First-principles data

With r2SCAN+rVV10, we obtain for Br5 Cd1 Cs3 (I4/mcm) a ΔE(VB1–VB2) of 0.00 eV.
With r2SCAN+rVV10, we obtain for Pb1 Si1 Te4 Tl2 (I-42m) a ΔE(VB1–VB2) of 0.07 eV.